Calculations on Hg1 S1 Se2 Zn2 [Cm, no. 8] with HISS yield a mean electron effective mass of 0.13 m_e.

Calculations on Cd2 Cs2 Po2 S1 [C2/m, no. 12] with BLYP yield a mean electron effective mass of 0.16 m_e.

With DFT (LDA), we obtain for Hf1 S6 Zr1 [Pm, no. 6] a mean electron effective mass of 0.69 m_e.

Calculations on As1 O6 Pb1 V1 [P312, no. 149] with DFT-PBEsol (remark: doubtful) yield a mean electron effective mass of 0.69 m_e.